hexagonal AlN in P63mc, substitutional Y on the Al site at a pure-screw threading dislocation (b = c), b = [0001], u = [0001], lowest-energy core of those found, linear defect density 1/(10.0 Å) by HSE06 on r²SCAN geometries (remark: the same calculation in r2SCAN missed its lab check in Si) => binding energy to the dislocation (positive if they attract, charge 0) 4.06 eV
cubic GaAs in F-43m, O_As substitutional defect in the As core of a 60° full dislocation, Burgers vector 1/2⟨110⟩, line along ⟨110⟩, glide plane (111), core structure: glide set, with a 5/7 ring and a single period, one defect per 16.0 Å of line by r2SCAN (remark: this method missed its lab check in Si; the core shifts or is rebuilt, so it depends on the defects' spacing; includes the potential of a charged line, which depends on the cell) => binding energy to the dislocation (positive if they attract, Fermi level 0.16 eV above the valence band) 1.83 eV, binding energy to the dislocation (positive if they attract, Fermi level 0.72 eV above the valence band) 2.09 eV